We ran DFT-PBEsol on BaSrScRuO6 (F-43m) (remark: not the ground state) and found that its DOS near E_F (about ±0.2 eV) is 0.302 states/eV per atom, its spin polarisation in the vicinity of the Fermi level is 32.45 %, its Voigt–Reuss–Hill shear modulus is 91.21 GPa, its Young's modulus (Voigt–Reuss–Hill average) is 230.1 GPa, its stiffness matrix element C11 is 304.6 GPa and its stiffness matrix element C12 is 88.38 GPa.

When TeSe3O8 (Pm) (-1% [010] uniaxial strain) is calculated with DD-r2SCANH, the onset energy of strong light absorption (abs. coeff. 10/μm) is 5.981 eV, the optical reflectivity at a wavelength of 589 nm is 11.22 %, the refractive index at 589 nm is 2.007, the extinction coefficient k at 589 nm is 0.000, the refractive index at 193 nm is 3.106 and the extinction coefficient k at 193 nm is 0.664.

We ran PBEsol+DMFT on Ba3MgRh2O8 (P-3m1) and found that its long-time d-shell moment in the paramagnet (maximum over sites) is 0.634 μ_B and its largest instantaneous d-shell moment m_inst is 1.377 μ_B.

When Al5GaNP3As2 (Pm) is calculated with PBEsol+D3(BJ), the ΔH_f is -0.46 eV atom⁻¹.

When HfVSn2S8 (P3m1) is calculated with r2SCAN+D3(BJ), the DOS near E_F (about ±0.4 eV) is 0.236 states/eV per atom, the spin polarisation in the vicinity of the Fermi level is 85.39 % and the highest spin moment of any atom is 1.338 μ_B.

When ScSiSe3 (P-31m) (with the lattice vectors of ScSiTe3) is calculated with rVV10, the calculated bandgap energy is 1.25 eV.

We ran rev-vdW-DF2 on PbBi2Te2Se2 (P2/m) (remark: doubtful: the gap is so narrow that the bands may be inverted) and found that its hole eff. mass (directional harmonic avg.) is 0.136 m_0.

When SrScAgTe3 (C2/m) is calculated with optPBE-vdW, the average volume per atom is 30.7 Å3/atom.

We ran PBEsol+DMFT on SrFeRhAs2 (F222) (I-4m2-type ordering) and found that its long-time d-shell moment in the paramagnet (maximum over sites) is 0.472 μ_B, its largest instantaneous d-shell moment m_inst is 1.868 μ_B and its m*/m_band is 1.361.

When Ni3Se4 (trinickel tetraselenide) (Fd-3m) (under biaxial strain of +1.5% in the (001) plane, other dimensions fixed) is calculated with DFT (r2SCAN), the DOS near E_F (about ±0.4 eV) is 0.622 states/eV per atom, the energy difference ΔE with respect to the unstrained lattice is 5.605 meV per atom and the ⟨σ_∥⟩ (tension positive) is 3.275 GPa.

We ran rev-vdW-DF2 on CSe2 (P42/mnm) (remark: doubtful) and found that its CBM effective mass is 1.02 m_0.

We ran PBEsol+SOC on Li4FeN2 (lithium nitridoferrate(II)) (Immm) and found that its net magnetization is 0.34 μB/atom.